formula & space group & theory & result \\
\hline
Cs3Au2Br & P4/mmm & r²SCAN & average net Bader charge per Cs atom 0.79 e; average net Bader charge per Au atom -0.77 e; average net Bader charge per Br atom -0.83 e \\
Ba3AsP & Cmmm & r²SCAN+rVV10 & average net Bader charge per Ba atom 1.27 e; average net Bader charge per As atom -1.89 e; average net Bader charge per P atom -1.91 e \\
CsGaBP$_{2}$O$_{8}$(OH) & P2$_{1}$/c, No. 14 & r²SCAN & average net Bader charge per Cs atom 0.92 e; average net Bader charge per Ga atom 2.14 e; average net Bader charge per H atom 0.59 e; average net Bader charge per B atom 2.45 e; average net Bader charge per P atom 3.90 e; average net Bader charge per O atom -1.54 e \\
PdCuAu2 & P4/mmm & r²SCAN & average net Bader charge per Pd atom 0.05 e; average net Bader charge per Cu atom 0.40 e; average net Bader charge per Au atom -0.23 e \\
Sr5Si2N6 & C2/m & r²SCAN & average net Bader charge per Sr atom 1.46 e; average net Bader charge per Si atom 3.05 e; average net Bader charge per N atom -2.24 e \\
Na$_{2}$SrBr$_{2}$Cl$_{2}$ & C2/m, No. 12 & r²SCAN+rVV10 & average net Bader charge per Na atom 0.88 e; average net Bader charge per Sr atom 1.61 e; average net Bader charge per Br atom -0.83 e; average net Bader charge per Cl atom -0.85 e \\
YScCr$_{2}$Si$_{2}$C & Cm, No. 8 & r²SCAN & average net Bader charge per Y atom 1.69 e; average net Bader charge per Sc atom 1.63 e; average net Bader charge per Cr atom 0.53 e; average net Bader charge per Si atom -1.29 e; average net Bader charge per C atom -1.80 e \\
TiTaCuAu & P4mm, No. 99 & r²SCAN & average net Bader charge per Ti atom 1.31 e; average net Bader charge per Ta atom 0.24 e; average net Bader charge per Cu atom -0.39 e; average net Bader charge per Au atom -1.15 e \\
La2Y3Au4 & P21/c & r²SCAN & average net Bader charge per La atom 1.41 e; average net Bader charge per Y atom 1.65 e; average net Bader charge per Au atom -1.94 e \\
CsRbCdH$_{4}$ & Cmcm, No. 63 & r²SCAN & average net Bader charge per Cs atom 0.80 e; average net Bader charge per Rb atom 0.84 e; average net Bader charge per Cd atom 0.49 e; average net Bader charge per H atom -0.53 e \\
PuSrTl$_2$Se$_4$ & P2/m & r²SCAN+rVV10 & average net Bader charge per Tl atom 0.56 e; average net Bader charge per Sr atom 1.48 e; average net Bader charge per Pu atom 1.81 e; average net Bader charge per Se atom -1.10 e \\
YNiCu$_{11}$ & C2/m, No. 12 & r²SCAN & average net Bader charge per Y atom 1.78 e; average net Bader charge per Ni atom -0.28 e; average net Bader charge per Cu atom -0.14 e \\
Ti$_{2}$FeRh & P4/mmm, No. 123 & r²SCAN & average net Bader charge per Ti atom 1.33 e; average net Bader charge per Fe atom -1.19 e; average net Bader charge per Rh atom -1.47 e \\
ScHfCoCu & F-43m & r²SCAN & average net Bader charge per Sc atom 1.49 e; average net Bader charge per Hf atom 1.28 e; average net Bader charge per Co atom -1.47 e; average net Bader charge per Cu atom -1.29 e \\
UCo$_{3}$ & R$\bar{3}$m, No. 166 & r²SCAN & average net Bader charge per U atom 1.07 e; average net Bader charge per Co atom -0.36 e \\
Zr2NbFe5B2 & P4/mbm & r²SCAN & average net Bader charge per Zr atom 1.57 e; average net Bader charge per Nb atom 0.86 e; average net Bader charge per Fe atom -0.49 e; average net Bader charge per B atom -0.78 e \\
C$_{10}$H$_{22}$N$_{4}$S$_{2}$ & P2$_{1}$/c, No. 14 & r²SCAN+rVV10 & average net Bader charge per C atom 0.27 e; average net Bader charge per H atom 0.09 e; average net Bader charge per N atom -1.22 e; average net Bader charge per S atom 0.10 e \\
Ba2Mg16In & R3m & r²SCAN & average net Bader charge per Ba atom 1.06 e; average net Bader charge per In atom -2.13 e \\
CsAc(SeO$_{4}$)$_{2}$ & P$\bar{3}$, No. 147 & r²SCAN & average net Bader charge per Cs atom 0.92 e; average net Bader charge per Ac atom 2.46 e; average net Bader charge per Se atom 2.99 e; average net Bader charge per O atom -1.17 e \\
Sc$_{6}$P$_{2}$OS$_{3}$ & C2/m, No. 12 & r²SCAN & average net Bader charge per Sc atom 1.66 e; average net Bader charge per P atom -1.92 e; average net Bader charge per O atom -1.57 e; average net Bader charge per S atom -1.51 e \\
C14H14Cl2N4Zn & P21 & r²SCAN+rVV10 & average net Bader charge per Zn atom 1.21 e; average net Bader charge per C atom 0.16 e; average net Bader charge per N atom -0.84 e; average net Bader charge per H atom 0.09 e; average net Bader charge per Cl atom -0.70 e \\
GdFeC$_{2}$ & Amm2, No. 38 & r²SCAN & average net Bader charge per Gd atom 1.72 e; average net Bader charge per Fe atom 0.42 e; average net Bader charge per C atom -1.07 e \\
MgFe$_{2}$O(PO$_{4}$)$_{2}$ & Pnma, No. 62 & r²SCAN+U & average net Bader charge per Mg atom 1.80 e; average net Bader charge per Fe atom 2.00 e; average net Bader charge per P atom 3.88 e; average net Bader charge per O atom -1.51 e \\
Sr$_{3}$LaTe$_{4}$ & Cmmm, No. 65 & r²SCAN+rVV10 & average net Bader charge per Sr atom 1.44 e; average net Bader charge per La atom 1.62 e; average net Bader charge per Te atom -1.49 e \\
BaCu$_{2}$SnGe & P4/nmm, No. 129 & r²SCAN & average net Bader charge per Ba atom 1.23 e; average net Bader charge per Cu atom -0.24 e; average net Bader charge per Sn atom -0.17 e; average net Bader charge per Ge atom -0.57 e \\
Co$_{2}$TaSe$_{3}$ & P2$_{1}$/m, No. 11 & r²SCAN+rVV10 & average net Bader charge per Co atom 0.26 e; average net Bader charge per Ta atom 1.59 e; average net Bader charge per Se atom -0.70 e \\
Y2Pt3CuGe4 & P-4m2 & r²SCAN & average net Bader charge per Y atom 1.81 e; average net Bader charge per Pt atom -1.36 e; average net Bader charge per Cu atom -0.08 e; average net Bader charge per Ge atom 0.14 e \\
Ba$_{6}$As$_{2}$I$_{3}$Cl & C2/m, No. 12 & r²SCAN+rVV10 & average net Bader charge per Ba atom 1.27 e; average net Bader charge per As atom -1.96 e; average net Bader charge per I atom -0.92 e; average net Bader charge per Cl atom -0.94 e \\
Ba$_{6}$Sr$_{2}$Mg & C2/m, No. 12 & r²SCAN & average net Bader charge per Ba atom 0.21 e; average net Bader charge per Sr atom 0.31 e; average net Bader charge per Mg atom -1.67 e \\
LaPdGa$_{3}$ & I$\bar{4}$m2, No. 119 & r²SCAN & average net Bader charge per La atom 1.51 e; average net Bader charge per Pd atom -0.86 e; average net Bader charge per Ga atom -0.21 e \\
ScMgHfAg & P4mm, No. 99 & r²SCAN & average net Bader charge per Sc atom 1.28 e; average net Bader charge per Mg atom 1.36 e; average net Bader charge per Hf atom -1.24 e; average net Bader charge per Ag atom -1.40 e \\
TaMoN & P4/nmm, No. 129 & r²SCAN & average net Bader charge per Ta atom 1.72 e; average net Bader charge per Mo atom 0.06 e; average net Bader charge per N atom -1.77 e \\